Calculated properties

At the GFN1-xTB (tight binding) level, Sn2Si3 (Imm2) (+0.5% biaxial strain in the (100) plane) shows an E_strain of 0.595 meV/atom and a ⟨σ_∥⟩ (tension positive) of 0.634 GPa.